Simulation summary

crystal  symmetry  case  theory  remark  result
FeNbO2Se2  Cmmm  on the lattice of AlNbO2Se2  PBE  doubtful  average DOS within approximately ±0.2 eV of the Fermi level 0.523 states/eV per atom
GeBi2Te4  -  freestanding sheet  SCAN  doubtful  ionisation energy 4.78 eV
CuSnCd2O4  Pmm2  -  PBE  -  total magnetic moment per atom 0.12 μ_B/atom
TaW6  C2/m  -3.6% biaxial strain in the (001) plane  CHGNet 0.3.0 (machine-learned potential)  -  volume per atom 16.2 Å3/atom
Nb2ZrCN2  I4/mmm  -  PET-OMat-S (machine-learned potential)  -  volume per atom 11.6 Å3/atom
cubic PZO  -  -  PBEsol  -  calculated VBM–CBM gap 2.33 eV
rutile-type tungsten dioxide  -  -  LAK  -  average DOS within approximately ±0.2 eV of the Fermi level 0.225 states/eV per atom
InCu2LaO4  C2/m  (001)-plane biaxial strain: +2%  PBE  -  lowest optical-branch frequency at the BZ center (negative for an imaginary mode) 70.20 cm^-1
SiSn  R3m  +3.6% shear strain between [1-100] and [11-20]  GFN1-xTB (tight binding)  -  strain energy per atom 2.081 meV/atom; τ 0.720 GPa
CdZnTe2  P-4m2  -  PBEsol  -  volume per atom 31.0 Å3/atom
Co2W  Fd-3m  -  PBEsol  -  volume per atom 11.6 Å3/atom
HfGeO4  Cmmm  -  SCAN  -  hole effective mass m_h* harmonically averaged over directions 1.726 m₀
Al7NiDy2  I41md  -  PBE  -  formation energy from the elements -0.43 eV/atom
Zr2BiNaO6  R3  (10-10)-plane biaxial strain: +1%  LDA  -  calculated VBM–CBM gap 3.25 eV
ScY2LaO6  R3  -  r2SCAN  -  calculated VBM–CBM gap 4.86 eV
hexagonal CoMnSi  -  constrained to the MnCoGe lattice  optB86b-vdW  -  total magnetic moment per atom 0.91 μ_B/atom